First-principles data

Crystal, Space group, Case, Functional, Result
ordered Ge0.25Si0.75, "C2/m, No. 12", +0.75% uniaxial strain along [100], GGA-PBE, longest distance from Ge to its first shell of neighbours 2.451 Å; mean transverse strain -0.127 %
Co3Al2GeO8, "Imm2, No. 44", -0.75% uniaxial strain along [100], GGA-PBEsol, longest distance from Ge to its first shell of neighbours 1.848 Å; mean transverse strain 0.197 %
ordered Ge1.5Si1.5N4, "Pm, No. 6", +1% biaxial strain in the (100) plane, GGA-PBE, longest distance from Ge to its first shell of neighbours 1.886 Å; strain normal to the (100) plane -0.782 %
ordered Sn0.25Si0.25Ge0.5, "Pmm2, No. 25", at 2 GPa, GGA-PBE, longest distance from Ge to its first shell of neighbours 2.615 Å; change in volume -3.334 %
ordered Sn0.75Ge0.25O, "Cm, No. 8", at 2 GPa, rev-vdW-DF2, longest distance from Ge to its first shell of neighbours 1.951 Å; change in volume -6.041 %
Zn3Al2Ge3N8, Pm, -2.4% uniaxial strain along [100], GGA-PBEsol, longest distance from Ge to its first shell of neighbours 1.963 Å; mean transverse strain 0.868 %
ordered Sn0.5Ge0.5Se2, "P21/c, No. 14", -0.8% uniaxial strain along [010], GGA-PBEsol, longest distance from Ge to its first shell of neighbours 2.792 Å; mean transverse strain 0.202 %
ordered Ge0.25Si0.75O2, "C2, No. 5", -1.5% biaxial strain in the (001) plane, GGA-PBE, longest distance from Ge to its first shell of neighbours 1.755 Å; strain normal to the (001) plane -0.018 %
SnGeSi2O8, Pmmm, +1.5% uniaxial strain along [010], GGA-PBEsol, longest distance from Ge to its first shell of neighbours 1.981 Å; mean transverse strain -0.237 %
CoNiGeSi, "Pmc21, No. 26", -3% uniaxial strain along [001], GGA-PBEsol, longest distance from Ge to its first shell of neighbours 2.702 Å; mean transverse strain 1.461 %
ordered Sn0.1Ge0.9, "Imm2, No. 44", -, GGA-PBEsol, longest distance from Ge to its first shell of neighbours 2.629 Å
Si2GeC, "Cm, No. 8", at 4 GPa, GGA-PBEsol, longest distance from Ge to its first shell of neighbours 2.374 Å; change in volume -3.255 %
Pd3PtGe2Si2, "Pm, No. 6", +0.5% uniaxial strain along [100], GGA-PBEsol, longest distance from Ge to its first shell of neighbours 2.901 Å; mean transverse strain -0.198 %
FeGe2 (iron digermanide), "Fmmm, No. 69", -, GGA-PBEsol, longest distance from Ge to its first shell of neighbours 3.118 Å
GeSi2N4, "P21/m, No. 11", -1.5% biaxial strain in the (001) plane, GGA-PBEsol, longest distance from Ge to its first shell of neighbours 1.841 Å; strain normal to the (001) plane 1.126 %
CoPtGeSi, Pm, +0.75% biaxial strain in the (001) plane, GGA-PBE, longest distance from Ge to its first shell of neighbours 2.866 Å; strain normal to the (001) plane -0.730 %
Pt5Ni3Ge2Si6, "Pm, No. 6", +1.5% uniaxial strain along [100], GGA-PBE, longest distance from Ge to its first shell of neighbours 2.867 Å; mean transverse strain -0.467 %
ordered Co2Si0.25Ge0.75, "Imm2, No. 44", at 16 GPa, GGA-PBEsol, longest distance from Ge to its first shell of neighbours 2.536 Å; change in volume -5.737 %
B12GeC2, "Cm, No. 8", -2.4% uniaxial strain along [001], GGA-PBEsol, longest distance from Ge to its first shell of neighbours 2.100 Å; mean transverse strain 0.598 %
ordered Sn0.3Ge0.3Si0.4, "Imm2, No. 44", +0.75% biaxial strain in the (001) plane, GGA-PBE, longest distance from Ge to its first shell of neighbours 2.647 Å; strain normal to the (001) plane -0.623 %
ordered WGe0.6Si1.4, "Fmm2, No. 42", +2% uniaxial strain along [100], GGA-PBE, longest distance from Ge to its first shell of neighbours 2.728 Å; mean transverse strain -0.264 %
Te2GeO6, "P21/c, No. 14", +2% uniaxial strain along [001], GGA-PBEsol, longest distance from Ge to its first shell of neighbours 1.905 Å; mean transverse strain -0.649 %
ordered Si0.5Ge0.5, "Pmma, No. 51", -, GGA-PBEsol, longest distance from Ge to its first shell of neighbours 2.435 Å
ordered CoSi0.5Ge0.5, "Pmc21, No. 26", +0.8% uniaxial strain along [100], GGA-PBE, longest distance from Ge to its first shell of neighbours 2.685 Å; mean transverse strain -0.256 %
Sn5Ge, F222, -3% biaxial strain in the (001) plane, GGA-PBEsol, longest distance from Ge to its first shell of neighbours 3.021 Å; strain normal to the (001) plane 2.643 %
ZnGeCSe, "I212121, No. 24", +4.5% biaxial strain in the (100) plane, GGA-PBEsol, longest distance from Ge to its first shell of neighbours 1.978 Å; strain normal to the (100) plane -5.321 %
ordered Cu3Sn0.5Ge0.5, "Pmm2, No. 25", +1.6% uniaxial strain along [010], GGA-PBE, longest distance from Ge to its first shell of neighbours 2.817 Å; mean transverse strain -0.598 %
CdGeAs2, Amm2, +2% biaxial strain in the (001) plane, GGA-PBE, longest distance from Ge to its first shell of neighbours 2.725 Å; strain normal to the (001) plane -2.482 %
GeSi2O6, "C2, No. 5", -1% biaxial strain in the (001) plane, GGA-PBEsol, longest distance from Ge to its first shell of neighbours 1.743 Å; strain normal to the (001) plane 0.348 %
CoGe2 (cobalt digermanide), "Cmce, No. 64", at 2 GPa, GGA-PBEsol, longest distance from Ge to its first shell of neighbours 2.968 Å; change in volume -1.295 %
PdNiGeSi, "Pm, No. 6", +0.8% uniaxial strain along [100], GGA-PBEsol, longest distance from Ge to its first shell of neighbours 2.802 Å; mean transverse strain -0.343 %
ordered NiGe0.5Si0.5, "Pmc21, No. 26", +3% uniaxial strain along [100], GGA-PBEsol, longest distance from Ge to its first shell of neighbours 2.428 Å; mean transverse strain -1.283 %